Within rVV10, As4 O2 S3 Se1 [P1] (remark: doubtful: the cell and its end members may not have kept one structure) is found to have an energy of mixing from As2OS2 and As2OSe2 in the P1 structure of 4.627 meV/atom.

As4O2Se3S [P1] was studied in r2SCAN+D4 (remark: doubtful: it includes the strain energy of another functional's geometry), where its energy of mixing from As2OS2 and As2OSe2 in the P1 structure equals 17.77 meV/atom.